Calculated properties

HfIn2 (Cmmm), (010) surface, 20.2 Å film | AM05 (remark: doubtful: it includes the strain energy of another functional's geometry) | surface energy γ: 1.32 J/m^2
Y4Co4InGa (C2) | MS-B86bl (remark: doubtful: it includes the strain energy of another functional's geometry) | E_f: -0.33 eV/atom